Crystal; Symmetry; Case; Theory; IP [eV]
orthorhombic CaGa₂S₄ (calcium thiogallate); Fddd, No. 70; (010) slab, terminated by S over 2 Ca, from the bulk band edges; HSE; 6.23
cubic Zn₄B₆O₁₂S; I4̄3m, No. 217; (100) slab, terminated by half a plane of B over 2 Zn, from the bulk band edges; HSE; 8.85